DFT results

Ba2NH (space group R-3m); r2SCAN+rVV10; E_f: -0.72 eV atom⁻¹
wurtzite CoO (space group P63mc); r2SCAN+U; lowest zone-center optical mode frequency found in either magnetic configuration: 87 cm^-1; Γ-point spin-phonon shift: 19 cm^-1
NaCu2P2 (space group I4/mmm); PBEsol with the coupling to phonons; Sommerfeld constant γ: 2.98 mJ/(mol K²)
CaZn3 (space group P63/mmc); DFT (r2SCAN); calculated density: 4.95 g/cm³; energy above the convex hull of competing phases: 91 meV/atom; cohesive energy: 1.83 eV atom⁻¹; density of states at the Fermi level: 0.41 per eV per atom
MgRh2Si (space group Fm-3m); DFT (r2SCAN); line resistivity at 8 nm linewidth and 300 K (square cross-section, r2SCAN): 40.2 μΩ cm
Mg5TaO3N3 (space group Cm); hybrid DFT (HSE06); theoretical bandgap: 2.13 eV
NaLi2Ge (space group Fm-3m); DFT (r2SCAN); E_f: -0.23 eV atom⁻¹
Tl3In2F7 (space group P312); optB86b-vdW; calculated density: 6.39 g/cm³; energy above the convex hull of competing phases: 96 meV/atom
ZnBeB2O5 (space group P21/c), temperature: 300; Boltzmann equation in r2SCAN; directionally averaged lattice thermal conductivity κ_L at 300 K from the r2SCAN phonon BTE: 6.27 W/(m K); lattice thermal conductivity along the least conductive direction at 300 K (r2SCAN): 3.75 W/(m K); r2SCAN anisotropy ratio (max/min) of the lattice thermal conductivity κ_L at 300 K: 2.2; mean relative phonon linewidth at 300 K (r2SCAN): 1.5 %; ratio of coherence conductivity κ_c to total lattice thermal conductivity κ_L at 300 K (BTE with the r2SCAN functional): 7 %
KBaInBr4 (space group Cc); r2SCAN+rVV10; magnetic moment per atom: 0.00 μ_B/atom
ScIn4P5S20 (space group C2), non-spin-polarized; r2SCAN+rVV10; cell volume per atom: 23.9 Å³ per atom
Na2BeSiO4 (space group I-4); DFT (r2SCAN); magnetic moment per atom: 0.00 μ_B/atom
RbHgGeF6 (space group I4/mmm); hybrid DFT (HSE06); theoretical bandgap: 5.07 eV
RbAlSi2O6 (space group C2221); PBE0; DFT-PBE0 energy gap E_g: 7.31 eV
SrTaN2 (space group R-3m); anisotropic Eliashberg theory in PBEsol; critical temperature within the anisotropic Migdal–Eliashberg formalism: 8.7 K
HfZrGe (space group I4/mmm); DFT (r2SCAN); calculated density: 9.61 g/cm³; cohesive energy: 5.99 eV atom⁻¹; density of states at the Fermi level: 0.612 per eV per atom
TaCoSi (space group P-62m); r2SCAN+rVV10; calculated density: 11.33 g/cm³; energy above the convex hull of competing phases: 117 meV/atom; cohesive energy: 6.62 eV atom⁻¹; density of states at the Fermi level: 0.39 per eV per atom
AgP2 (space group P21/c); DFT (r2SCAN); conduction-band effective mass: 0.46 m_0
Ba2ThSnO6 (space group R-3); DD-r2SCANH with spin-orbit coupling; theoretical bandgap: 6.54 eV
HfTiTc (space group I4mm); anisotropic Eliashberg theory in PBEsol; critical temperature within the anisotropic Migdal–Eliashberg formalism: 10.7 K
CaCuP (space group P63/mmc); DFT (r2SCAN); E_f: -1.00 eV atom⁻¹
Zn3SbBr3 (space group Pmm2); r2SCAN+rVV10; Fröhlich α_e: 1.36; large electron polaron binding energy: 23.8 meV; dimensionless Fröhlich parameter α (holes): 2.14; large hole polaron binding energy: 40.3 meV; ⟨ħω_LO⟩: 17 meV; static dielectric constant used in the polaron calculation: 10.1
Ba2PdH4 (space group I4/mmm); DFT (r2SCAN); cell volume per atom: 16.5 Å³ per atom
Cd2SiO4 (space group I-42m); DFT (r2SCAN); calculated density: 4.91 g/cm³; energy above the convex hull of competing phases: 44 meV/atom; cohesive energy: 4.60 eV atom⁻¹
ZnICl (space group Cmc21); DFT (r2SCAN); cell volume per atom: 33.0 Å³ per atom
NaPdTl2 (space group P4/mmm); DFT (r2SCAN); cell volume per atom: 23.0 Å³ per atom
Cd(HCO2)(OH) (space group Pmn21), gap: HSE06, wavelength: 589, thickness: 500; r2SCAN with independent particles and HSE06's gap, at 589 nm; index of refraction at λ = 589 nm (if hν is below the direct bandgap): 1.71; birefringence at 589 nm (if below the direct band gap): 0.178
PdPtTe2 (space group R3m); vdW-DF-cx; calculated density: 10.27 g/cm³; energy above the convex hull of competing phases: 65 meV/atom; density of states at the Fermi level: 0.53 per eV per atom
Li2Mg2In (space group R3m); DFT (r2SCAN); calculated density: 2.99 g/cm³; energy above the convex hull of competing phases: 28 meV/atom; density of states at the Fermi level: 0.25 per eV per atom
LiCa2Ta3O10 (space group I-4m2); DFT (r2SCAN); conduction-band effective mass: 0.44 m_0
KCdAs3O6 (space group P3); DFT (r2SCAN); energy above the convex hull of competing phases: 90 meV/atom
Li2Tl2SiO4 (space group P21); DFT (r2SCAN); calculated density: 6.03 g/cm³; energy above the convex hull of competing phases: 33 meV/atom; cohesive energy: 4.61 eV atom⁻¹